Calculated properties

We ran PBEsol ΔSCF on r²SCAN+rVV10 geometries on a C atom (bonded to 2 H, N and C; one of 2 alike) of intact adsorbed ethylenediamine on clean Cu(111) (coverage 1.14 per nm²) (remark: its lab check passed, but had no case like this; the hole is probably overscreened in this small cell) and found that its binding energy Eb of the carbon 1s level with respect to the Fermi energy after calibration to one experimental line is 286.70 eV.